DFT results

Crystal	Symmetry	Case	Method	Average volume per atom [Å3/atom]
Nb2 Pt1	I4/mcm, no. 140	biaxially strained by -1.6% in the (001) plane	r2SCAN+SOC	17
tungsten digermanide (WGe2)	I4/mmm, no. 139	-	SevenNet-l3i5 (machine-learned potential)	15